We ran DFT-r2SCAN on a neutral missing Rh atom in trigonal RhSn4 (P3121, No. 152) (Rh-rich growth conditions) and found that its formation energy without structural relaxation is 2.73 eV and its change in total magnetization is 0.0 μ_B. When a neutral missing Ta atom in T2-phase Ta5GeB2 (4c site (0, 0, 0), under Ta-rich conditions) is calculated with DFT-r2SCAN, the formation energy without structural relaxation is 3.56 eV and the change in total magnetization is 0.0 μ_B. We ran DFT-r2SCAN on a neutral Si vacancy in Nb3Si (I-4) (Si-rich) and found that its formation energy without structural relaxation is 4.38 eV and its change in total magnetization is 0.0 μ_B. We ran DFT-r2SCAN on a neutral Ca vacancy in Ca2Co12P7 (P-6) (site 1a at 0 0 0, Ca-rich) and found that its formation energy without structural relaxation is 3.04 eV and its change in total magnetization is -1.2 μ_B.